Simulation summary

We ran HSE06 on Ba(Hf)-H(i) in monoclinic HfO2 (charge 0, spin 1/2, about C1 symmetry, nucleus: O with 3 Hf at 2.05 to 2.12 Å, 2.65 Å from the atom with the most spin) (remark: this charge is never the stable one) and found that its integrated p spin density inside the atomic PAW sphere is 0.021 electrons.
When Ti(Al)-Zn(Al) in wurtzite AlN (space group P63mc) (charge +1, spin 1/2, about Cs symmetry, nucleus: N with 4 Al at 1.89 to 1.90 Å, 2.93 Å from the atom with the most spin, mean of 2 alike) is calculated with HSE06, the integrated p spin density inside the atomic PAW sphere is 0.032 electrons.